Simulation summary

Q: What does DFT-LDA give for the (100) surface of Si2C [I-4m2] (4.9 Å film)?
A: The electron work function is 5.20 eV.

Task: estimate the HSE result for the neutral point defect $\mathrm{V_{Zn}}$ (site 1 of 3) in orthorhombic Hg1 S3 Zn2 [Pmm2] (48-atom simulation cell, with respect to the elemental phases) (remark: doubtful: it includes the strain energy of another functional's geometry).
Answer: formation energy 4.93 eV

Q: What does PET-OMat-S (machine-learned potential) give for tetragonal Ge2 Nb1 Ni1 [P4/nmm]?
A: The ΔH$_f$ is -0.36 eV atom⁻¹.

Task: estimate the GGA-PBEsol result for trigonal Cu2 Ga1 Ni3 [P$\bar{3}$m1].
Answer: frequency of the lowest Γ-point optical mode (negative values denote imaginary frequencies) 120.4 1/cm